MgLa$_{2}$Al [Fm$\bar{3}$m, no. 225] | DFT-PBEsol | density of electronic states g(E) within roughly 0.2 eV on either side of the Fermi level 0.820 states/eV per atom | average Fermi velocity 2.917 10⁵ m/s | ħω_p (directional average) 2.655 eV | bulk resistivity × MFP, directional mean 21.86 10⁻¹⁶ Ω m²